Simulation summary

According to GW (G₀W₀@r²SCAN), Al$_{3}$GaInY$_{2}$As$_{7}$ in Cm has a calculated band gap E$_{g}$ of 1.78 eV.

At the DFT-PBEsol level, Al$_{2}$In$_{2}$ScSb$_{5}$ in R3m shows a calculated band gap E$_{g}$ of 0.27 eV.